Simulation summary

Task: estimate the GGA-PBEsol result for CaSn2Se3 [C2/m] (remark: doubtful: it relaxed to a cell whose proportions differ from the given one's by over 8%).
Answer: heat of formation -0.95 eV/atom

Q: What does HSE06 hybrid DFT give for Te substituting for Se (next to 1 Ga) in LaGaSe2 [Pm] (12.5% Te)?
A: The unit cell dimension a is 4.252 angstrom, the b is 4.309 angstrom, the cell parameter along the c axis is 5.920 angstrom, the mean nearest-neighbor distance dNN of the dopant site is 2.625 angstrom and the relative change in volume per atom is 2.857 %.

Task: estimate the HSE06@PBE result for a 2D sheet of tin platinum sulfide (Sn2PtS6) [C2/m] (thickness of 2 layers).
Answer: computed VBM–CBM gap 2.29 eV

Q: What does r2SCAN meta-GGA give for Zn incorporated on the Pd sublattice (ZnPd) in intermetallic PdCu5 [Cmmm] (dopant: Zn, 16.7%)?
A: The unit cell dimension a is 3.649 angstrom, the b is 10.82 angstrom, the cell parameter along the c axis is 3.653 angstrom, the doped-site bond distance d_avg, averaged over the 12 nearest neighbours is 2.567 angstrom and the relative change in volume per atom is -0.443 %.

Task: estimate the HSE06 hybrid DFT result for the (100) facet of Cd5S3Te2 [Imm2] (6.5 Å thick layer).
Answer: electron affinity 3.65 eV

Task: estimate the r²SCAN+D3(BJ)-ATM result for RbKSc2As2O [I4mm] (remark: doubtful: it includes the strain energy of another functional's geometry).
Answer: heat of formation -1.74 eV/atom

Task: estimate the r2SCAN meta-GGA result for the (100) surface of HfVO4 [C2/m] (6.0 Å film).
Answer: magnetic moment per atom 0.17 μB per atom

Q: What does HSEsol give for the (010) facet of intermetallic InAuNiSn [C2/m] (10.3 Å thick layer)?
A: The density of states within about 0.2 eV of the Fermi energy is 0.374 states/eV per atom.

Q: What does HSE06 hybrid DFT give for the (110) surface of Sn4GeSe5 [I4] (13.1 Å film)?
A: The computed VBM–CBM gap is 0.89 eV.

Task: estimate the r²SCAN+D3(BJ) result for Se incorporated on the O sublattice (SeO) (2-fold site) in copper metasilicate [Pmma] (substitution level 1/18) (remark: not the ground state).
Answer: total spin magnetic moment of the cell 6 μB and largest single-site spin moment (m_max) 0.724 μB

Q: What does HSEsol give for a neutral O interstitial in Ca3TaO6 [R-3] (40-atom cell)?
A: The density of states within about 0.4 eV of the Fermi energy is 0.386 states/eV per atom.

Task: estimate the HSE06 hybrid DFT result for Zr incorporated on the Ta sublattice (ZrTa) in gold tantalum selenide (Au3TaSe4) [P-43m] (substitution level 1/4) (remark: doubtful: it includes the strain energy of another functional's geometry).
Answer: substitution energy E_sub -0.74 eV